First-principles data

We ran LDA on Al2GaN3 (P-3m1, no. 164) (2 GPa) and found that its atomic volume is 8 Å³/atom.